{"compound": "the reaction Ru(EtCp)2* → Ru(EtCp)* + (EtCp)* on Ru(0001)", "method": "harmonic transition-state theory on optB88-vdW//rev-vdW-DF2", "remark": "the same calculation in rev-vdW-DF2 missed its lab check on barriers; the path may rise further; only an estimate, as no saddle converged", "lg(k_fwd/s⁻¹) at 200 °C": -3.2, "lg(k_fwd/s⁻¹) at 300 °C": -0.3, "lg(k_fwd/s⁻¹) at 400 °C": 1.7, "lg(k_rev/s⁻¹) at 300 °C, site-normalised, unit coverages": -20.7, "log10 of the reaction probability per gas-surface collision at 300 °C": -5.1}
{"compound": "C–H bond cleavage in chemisorbed CH, leaving C and H adatoms on Mo(321)", "method": "harmonic transition-state theory on r2SCAN+rVV10//rev-vdW-DF2", "remark": "the same calculation in rev-vdW-DF2 missed its lab check on barriers", "lg(k_fwd/s⁻¹) at 200 °C": 5.8, "lg(k_fwd/s⁻¹) at 300 °C": 7.1, "lg(k_fwd/s⁻¹) at 400 °C": 8.0, "lg(k_rev/s⁻¹) at 300 °C, site-normalised, unit coverages": 4.4}
{"compound": "reaction cyclo[C(CF3)CHC(CF3)OSiO]* → SiOC(CF3)(CHC(CF3)(O))* on Rh(111)", "method": "harmonic transition-state theory on r2SCAN+rVV10//rev-vdW-DF2", "remark": "the same calculation in rev-vdW-DF2 missed its lab check on barriers; the slab's lower magnetic state isn't used", "lg(k_fwd/s⁻¹) at 200 °C": 10.8, "lg(k_fwd/s⁻¹) at 300 °C": 11.0, "lg(k_fwd/s⁻¹) at 400 °C": 11.2, "log10 of the reverse rate constant in s⁻¹ at 300 °C": 10.5}